Calculated properties

HSE06 run on CdP2 (P-3m1) finished: calculated band gap = 0.00 eV [observed: CdP2 (phase not stated): band gap 2.02 eV]